First-principles data

Within PET-MAD-S 1.6 (machine-learned potential), a neutral palladium vacancy defect (site 3 of 3) in Sn₃Pd₄SrBa₂ (P4̄m2) (30-atom supercell, elemental reference states) is found to have a ΔE_f of 1.04 eV.
A neutral oxygen vacancy defect (3-fold site) in ZrHf₂GeO₈ (I4̄2m) (24-atom supercell, elemental reference states) was studied in r²SCAN (remark: doubtful), where its ΔE_f equals 6.78 eV.
Within r²SCAN, neutral antisite magnesium on the ruthenium sublattice in RuMg₂H₆ (Fm3̄m) (72-atom supercell, elemental reference states) (remark: doubtful: it includes the strain energy of another functional's geometry) is found to have a ΔE_f of 3.84 eV.
A neutral C vacancy (next to 3 Cr and 3 Ti) in Ti2V2CrC5 (R3m) (40-atom cell, from the pure elements) was studied in PBEsol, where its ΔE_f equals -0.14 eV.
Within r²SCAN, a neutral yttrium vacancy defect (site 4 of 4) in Ga₃Y₅ (C2/m) (in the yttrium-rich limit, using a cell of 32 atoms) is found to have a ΔE_f of 2.78 eV.
Within HSE06, a neutral Ca vacancy in KCaCl3 (Cmcm) (30-atom cell, from the pure elements) (remark: doubtful: it includes the strain energy of another functional's geometry) is found to have a ΔE_f of 9.83 eV.
Within MS-PBEl, a neutral nickel vacancy defect (site 2 of 2) in Ni₃RuSi₈ (Fmmm) (24-atom supercell, elemental reference states) (remark: doubtful: it includes the strain energy of another functional's geometry) is found to have a ΔE_f of 2.20 eV.
Within MACE-MPA-0 (machine-learned potential), a neutral copper vacancy defect (next to 2 Au and 10 Cu) in Cu₅Au (P6̄2m) (in the copper-rich limit, using a cell of 36 atoms) is found to have a ΔE_f of 0.86 eV.
Within MACE-MPA-0 (machine-learned potential), neutral antisite sulfur on the tungsten sublattice in MoWNbS₆ (P3m1) (36-atom supercell, elemental reference states) (remark: doubtful: it includes the strain energy of another functional's geometry) is found to have a ΔE_f of 5.44 eV.
Within r²SCAN, a neutral silver vacancy defect (6-fold site) in AgCsCl₃ (I4/mmm) (40-atom supercell, elemental reference states) is found to have a ΔE_f of 1.86 eV.
A neutral platinum vacancy defect (next to 4 Pt and 8 Zn) in Zn₂AuPt₃ (P4/mmm) (24-atom supercell, elemental reference states) was studied in r²SCAN, where its ΔE_f equals 1.15 eV.
A neutral Ir-on-Ta antisite (12-fold site) in Ta7Ir (Pm-3) (32-atom cell, Ir-rich) was studied in r²SCAN, where its ΔE_f equals -2.66 eV.
The neutral barium self-interstitial in ordered Ba₀.₅Sr₀.₂₅Ca₀.₂₅ (P4mm) (32-atom supercell, elemental reference states) was studied in r²SCAN, where its ΔE_f equals 1.45 eV.
Within HSE06, a neutral Kr interstitial in Cs3YF6 (P-1) (30-atom cell, from the pure elements) is found to have a ΔE_f of 1.33 eV.
Within r²SCAN, a neutral C vacancy in Ta4CN (C2/m) (36-atom cell, from the pure elements) is found to have a ΔE_f of 2.59 eV.
A neutral arsenic vacancy defect (site 1 of 2) in Nb₅TaAs₂P₄ (P1) (48-atom supercell, elemental reference states) was studied in SevenNet-0+D3(BJ) (machine-learned potential), where its ΔE_f equals 2.87 eV.
Within PBEsol+D3(BJ), the neutral zinc self-interstitial in Zn₂Cd₃Mg₃S₈ (P4̄) (32-atom supercell, elemental reference states) (remark: doubtful: it includes the strain energy of another functional's geometry) is found to have a ΔE_f of 2.28 eV.
Within PBEsol, a neutral Ar interstitial in KCu2BiCl6 (P-1) (30-atom cell, from the pure elements) is found to have a ΔE_f of 0.48 eV.
A neutral Se vacancy (site 3 of 3) in HfZrSSe3 (P2/m) (24-atom cell, from the pure elements) was studied in HSE06+D3(BJ) (remark: doubtful: it includes the strain energy of another functional's geometry), where its ΔE_f equals 4.30 eV.
Within OFR2, a neutral C vacancy (site 2 of 2) in Hf4Nb2Al3C3 (C2/c) (24-atom cell, from the pure elements) (remark: doubtful: it includes the strain energy of another functional's geometry) is found to have a ΔE_f of 3.53 eV.
Within WC, the neutral rubidium self-interstitial in PtRb₂Br₂I₄ (I4/mmm) (36-atom supercell, elemental reference states) (remark: doubtful: it includes the strain energy of another functional's geometry) is found to have a ΔE_f of -1.17 eV.
A neutral molybdenum vacancy defect in Sn₅Mo (I4/mcm) (in the molybdenum-rich limit, using a cell of 24 atoms) was studied in HSE06 (remark: doubtful: it includes the strain energy of another functional's geometry), where its ΔE_f equals 1.57 eV.
A neutral palladium vacancy defect (site 4 of 7) in Pd₁₃Pt₃ (Amm2) (in the palladium-rich limit, using a cell of 32 atoms) was studied in MACE-MPA-0 (machine-learned potential), where its ΔE_f equals 1.26 eV.
Within HSE06, a neutral Th interstitial in ThS2 (Fm-3m) (48-atom cell, S-rich) (remark: doubtful: it includes the strain energy of another functional's geometry) is found to have a ΔE_f of 6.11 eV.